Calculated properties

Mo4TaW5 [P4/mmm] (+3% biaxial strain in the (001) plane) was studied in PBEsol, where its optical reflectivity at a wavelength of 589 nm equals 58.70 %, its n at 589 nm equals 3.908 and its n at 193 nm equals 1.040.